DFT results

formula  case  method  result
BN  primary knock-on boron atom, hexagonal BN structure, bonded to 3 N, 192-atom cell at 0 K, at r2SCAN+rVV10's lattice, kicked along [-0.54 -0.46 1 0.4], 43° from pointing at a bonded neighbour, on a line that passes 0.8 Å from the B atom 5.0 Å ahead, one trajectory after a recoil of 32.6 eV  r2SCAN molecular dynamics  kinetic energy of the struck atom (at 23.41 fs) 2.11 eV; kinetic energy of the struck atom (at 34.01 fs) 1.65 eV; kinetic energy of the struck atom (at 50.78 fs) 0.70 eV; kinetic energy of the struck atom (at 75.96 fs) 0.14 eV; kinetic energy of the struck atom (at 113.91 fs) 0.10 eV; kinetic energy of the struck atom (at 172 fs) 0.31 eV
Sb2Te3  primary knock-on antimony atom, tetradymite structure, bonded to 6 Te, 140-atom cell at 0 K, at r2SCAN+rVV10's lattice, kicked about 3° off [0001], 53° from pointing at a bonded neighbour, on a line that passes 2.2 Å from the Te atom 4.8 Å ahead, one trajectory after a recoil of 4.38 eV  r2SCAN molecular dynamics  kinetic energy of the struck atom (at 8.04 fs) 4.29 eV; kinetic energy of the struck atom (at 11.76 fs) 4.18 eV; kinetic energy of the struck atom (at 16.13 fs) 4.01 eV; kinetic energy of the struck atom (at 25.19 fs) 3.49 eV; kinetic energy of the struck atom (at 35.01 fs) 2.77 eV; kinetic energy of the struck atom (at 52.52 fs) 1.60 eV